Computed values

| crystal | symmetry | functional | mean distance from the S site to its 2 nearest neighbours [Å] |
|---|---|---|---|
| monoclinic C<sub>25</sub>H<sub>23</sub>NS | C2, no. 5 | rVV10 | 1.851 |
| monoclinic tin(IV) sulfide | P2<sub>1</sub>/c, no. 14 | HSE06+D3 | 2.403 |
| SrW2S6 | C2/m | DFT-r2SCAN | 2.405 |
| monoclinic AsSF | P2<sub>1</sub>, no. 4 | rVV10 | 2.322 |